DFT results

Calculations on one impact of a neutral 15 eV Ar atom on clean Si(100)-p(2×2) asymmetric-dimer surface after addition of 10.2 Cl/nm² (incident along the normal, aimed at a point 0.1 Å from the middle of the widest gap between the top atoms, trajectory axis 0.29 Å from Cl sitting 1.1 Å below the top and 0.60 Å from Si sitting 3.0 Å below the top, slab temperature 0 K, depth below the host's uppermost atom (above it counts as negative)) with r2SCAN molecular dynamics (remark: one trajectory, not a mean) yield a depth of the projectile at t = 1.3 fs of -2.57 Å, a depth of the projectile at t = 8.9 fs of -1.92 Å, a depth of the projectile at t = 16.7 fs of -1.27 Å, a depth of the projectile at t = 25.2 fs of -0.64 Å, a depth of the projectile at t = 29.7 fs of -0.41 Å and a depth of the projectile at t = 53.5 fs of -0.28 Å.

Calculations on one impact of a neutral 50 eV Ar atom on chlorinated m-HfO2(-111) with 2.3 singly coordinated and 6.9 bridging Cl per nm² (normally incident, aimed 0.48 Å from Cl at height 1.1 Å and 1.72 Å from Hf at depth 0.6 Å, substrate temperature 0 K, depths relative to the highest substrate atom, negative above it) with r2SCAN molecular dynamics (remark: one trajectory, not a mean) yield a depth of the projectile at t = 0.8 fs of -4.77 Å, a depth of the projectile at t = 5 fs of -4.12 Å, a depth of the projectile at t = 9.2 fs of -3.47 Å, a depth of the projectile at t = 13.5 fs of -2.82 Å, a depth of the projectile at t = 18.6 fs of -2.20 Å and a depth of the projectile at t = 27.7 fs of -1.71 Å.